tetragonal VCrIr2 (P4/mmm) by r2SCAN => enthalpy of formation -0.41 eV/atom
monoclinic Ca7PbSn4Se16 (C2/m) by HSEsol => net magnetic moment μ 0.00 Bohr magnetons per atom
trigonal ZrTeS (P3m1) by HSE06 (remark: without spin-orbit coupling) => theoretical bandgap energy 0.28 eV
defect chalcopyrite HgGa2Se4 (I-4) by r2SCAN+rVV10 => theoretical Eg^dir 1.41 eV [measured: smallest direct gap 1.95 eV (thiogallate, 300 K, optical)]